{"compound": "AlGa₂Zr₂", "space_group": "No. 43", "method": "DFT-r2SCAN", "lightness (L*)": 76, "CIELAB a* (+ red, − green)": 1, "yellowness (b*)": 4, "C*_ab": 4}